Calculated properties

According to r²SCAN, carbon (Fd-3m, cubic) (+2.4% (110) biaxial strain, out-of-plane dimension fixed) has a strain energy E_s of 24.07 meV atom⁻¹ and a ⟨σ_∥⟩ (tension positive) of 27.55 GPa.

According to r²SCAN, InSn (P4/mmm, tetragonal) (uniaxial strain ∥ [100]: -1%) (remark: doubtful: the k-mesh, or the interpolation on it, may be too coarse) has a strain energy E_s of 0.691 meV atom⁻¹ and a longitudinal stress in uniaxial tension (+) or compression (−) of -0.791 GPa.

According to PET-OMat-S+D3(BJ) (machine-learned potential), coesite (silica) ((010) plane strained biaxially by +1%) has a strain energy E_s of 1.794 meV atom⁻¹ and a ⟨σ_∥⟩ (tension positive) of 2.417 GPa.

At the GGA-PBEsol level, GaAl2N3 (I-4m2, tetragonal) (-3% (001) biaxial strain, out-of-plane dimension fixed) shows a strain energy E_s of 28.72 meV atom⁻¹ and a ⟨σ_∥⟩ (tension positive) of -14.95 GPa.

According to PET-OMAD-S (machine-learned potential), ordered Sc0.5Al0.25Ga0.25N (C2/m, monoclinic) ((001) plane strained biaxially by +1.2%) has a strain energy E_s of 3.113 meV atom⁻¹ and a ⟨σ_∥⟩ (tension positive) of 4.103 GPa.

At the optB86b-vdW level, Mg2NbPd3 (P4/mmm, tetragonal) ((100) plane strained biaxially by +2%) (remark: doubtful) shows a strain energy E_s of 9.257 meV atom⁻¹.

According to LDA, tetradymite Bi2Te2S (shear strain of +2.25% between the [1-100] and [0001] directions) has a strain energy E_s of 1.162 meV atom⁻¹ and a tangential stress of 0.530 GPa.

According to r²SCAN+D3(BJ)-ATM, SrCa2As2 (P-3m1, trigonal) ((0001) plane strained biaxially by -1.2%) has a strain energy E_s of 2.158 meV atom⁻¹ and a ⟨σ_∥⟩ (tension positive) of -0.972 GPa.

According to SevenNet-0 (machine-learned potential), Sc6WO12 (R-3, rhombohedral) (shear strain of +1.8% between the [1-100] and [0001] directions) has a strain energy E_s of 0.965 meV atom⁻¹ and a tangential stress of 1.468 GPa.

According to r²SCAN, In2Ga2PAs3 (R3m) (+1% biaxial strain in the (10-10) plane) has a strain energy E_s of 2.056 meV atom⁻¹ and a ⟨σ_∥⟩ (tension positive) of 1.303 GPa.

According to GGA-PBEsol, silicon disulfide (Pna21, orthorhombic) ((001) plane strained biaxially by -0.75%) has a strain energy E_s of 0.520 meV atom⁻¹ and a ⟨σ_∥⟩ (tension positive) of -0.528 GPa.

According to MACE-MPA-0 (machine-learned potential), NaLi2MoF6 (R-3, rhombohedral) (uniaxial strain ∥ [0001]: +3%) has a strain energy E_s of 3.315 meV atom⁻¹ and a longitudinal stress in uniaxial tension (+) or compression (−) of 2.837 GPa.

According to PET-MAD-S 1.6 (machine-learned potential), Pb3CdS2Se2 (R3m, rhombohedral) (shear strain of +3.6% between the [11-20] and [1-100] directions) has a strain energy E_s of 1.635 meV atom⁻¹ and a tangential stress of 0.553 GPa.

At the GGA-PBEsol level, ordered Rb2Se0.5Te0.5 (R-3m, rhombohedral) ((11-20) plane strained biaxially by -1.2%) shows a strain energy E_s of 0.943 meV atom⁻¹ and a ⟨σ_∥⟩ (tension positive) of -0.278 GPa.

According to rigid-ion Morse (force field), ordered Mg0.75Zn0.25O (Cmmm, orthorhombic) ((001) plane strained biaxially by -2%) has a strain energy E_s of 8.552 meV atom⁻¹ and a ⟨σ_∥⟩ (tension positive) of -7.479 GPa.

At the LDA level, Zn3S2Se (P3m1, trigonal) ((0001) plane strained biaxially by -1.5%) shows a strain energy E_s of 5.019 meV atom⁻¹ and a ⟨σ_∥⟩ (tension positive) of -2.541 GPa.

At the r²SCAN level, La4Se3O4 (Amm2) (-1.6% biaxial strain in the (010) plane) shows a strain energy E_s of 5.029 meV atom⁻¹ and a ⟨σ_∥⟩ (tension positive) of -2.429 GPa.

According to r²SCAN, BaGaAlSe4 (P4/nbm, tetragonal) (+1.5% (001) biaxial strain, out-of-plane dimension fixed) has a strain energy E_s of 2.578 meV atom⁻¹ and a ⟨σ_∥⟩ (tension positive) of 0.907 GPa.

According to GGA-PBEsol, Ra2AsI (R-3m) (-2% uniaxial strain along [11-20]) has a strain energy E_s of 1.691 meV atom⁻¹ and a longitudinal stress in uniaxial tension (+) or compression (−) of -0.612 GPa.

According to LDA, ordered In0.5Ga0.5As0.25P0.5Sb0.25 (P2, monoclinic) ((100) plane strained biaxially by +1%) has a strain energy E_s of 1.543 meV atom⁻¹ and a ⟨σ_∥⟩ (tension positive) of 0.956 GPa.

According to r²SCAN+SOC, In2Al2NP3 (Pmm2, orthorhombic) (+3% [010] uniaxial strain, lateral dimensions fixed) has a strain energy E_s of 9.423 meV atom⁻¹ and a longitudinal stress in uniaxial tension (+) or compression (−) of 4.891 GPa.

According to CHGNet 0.3.0 (machine-learned potential), ordered Al0.5In0.5P0.25As0.75 (C2/m, monoclinic) (+3.6% (001) biaxial strain, out-of-plane dimension fixed) has a strain energy E_s of 24.16 meV atom⁻¹ and a ⟨σ_∥⟩ (tension positive) of 4.299 GPa.

At the r²SCAN+D4 level, CaMgS2 (P4/mmm, tetragonal) ((001) plane strained biaxially by +3.6%) shows a strain energy E_s of 24.44 meV atom⁻¹ and a ⟨σ_∥⟩ (tension positive) of 4.791 GPa.

According to SevenNet-l3i5 (machine-learned potential), L10 CoPt (P4/mmm) (+1% uniaxial strain along [001]) has a strain energy E_s of 0.720 meV atom⁻¹ and a longitudinal stress in uniaxial tension (+) or compression (−) of 1.714 GPa.

According to r²SCAN+rVV10, 2H-WSe2 (P63/mmc) (+4.5% biaxial strain in the (0001) plane) has a strain energy E_s of 57.73 meV atom⁻¹ and a ⟨σ_∥⟩ (tension positive) of 9.308 GPa.

According to PET-OMAD-S+D3(BJ) (machine-learned potential), Al3P2Sb (P3m1, trigonal) (uniaxial strain ∥ [11-20]: -1.6%) has a strain energy E_s of 1.507 meV atom⁻¹ and a longitudinal stress in uniaxial tension (+) or compression (−) of -1.314 GPa.

According to GGA-PBEsol, MgSnBr6 (R-3, rhombohedral) ((0001) plane strained biaxially by +3%) has a strain energy E_s of 4.611 meV atom⁻¹ and a ⟨σ_∥⟩ (tension positive) of 0.796 GPa.

According to MACE-MPA-0 (machine-learned potential), InAlWO6 (P-31c, trigonal) ((0001) plane strained biaxially by +2%) has a strain energy E_s of 9.471 meV atom⁻¹ and a ⟨σ_∥⟩ (tension positive) of 6.470 GPa.

At the MACE-MPA-0 (machine-learned potential) level, PtNiCuAl3 (P3m1, trigonal) (uniaxial strain ∥ [1-100]: +1.2%) shows a strain energy E_s of 0.305 meV atom⁻¹ and a longitudinal stress in uniaxial tension (+) or compression (−) of 0.593 GPa.

According to r²SCAN, rock-salt InN (Fm-3m) (+3% uniaxial strain along [110]) has a strain energy E_s of 9.371 meV atom⁻¹ and a longitudinal stress in uniaxial tension (+) or compression (−) of 7.717 GPa.

At the rev-vdW-DF2 level, trigonal selenium (P3121, trigonal) (shear strain of +1.12% between the [0001] and [1-100] directions) shows a strain energy E_s of 0.284 meV atom⁻¹ and a tangential stress of 0.321 GPa.

According to PET-MAD-S 1.6 (machine-learned potential), orthorhombic zinc germanium nitride (Pna21, orthorhombic) (uniaxial strain ∥ [100]: -1%) has a strain energy E_s of 0.979 meV atom⁻¹ and a longitudinal stress in uniaxial tension (+) or compression (−) of -2.747 GPa.